Computed values

crystal & symmetry & case & method & result \\
\hline
N1 W1 & P6_3/mmc & (0001) in-plane biaxial strain of +3%, no out-of-plane cell relaxation & DFT-PBEsol & mean nearest-neighbor separation 2.197 angstrom; shortest W–neighbor distance in the first coordination shell 2.178 angstrom; distance from W to its farthest first-shell neighbor 2.257 angstrom \\
In1 S1 & - & freestanding sheet, uniaxial Δa/a0 = -1.2%, with a the shortest lattice vector & DFT-PBEsol & mean nearest-neighbor separation 2.512 angstrom; thickness excluding van der Waals radii 5.171 angstrom; shortest S–neighbor distance in the first coordination shell 2.512 angstrom; distance from S to its farthest first-shell neighbor 2.517 angstrom; transverse in-plane strain ε_trans 0.386 % \\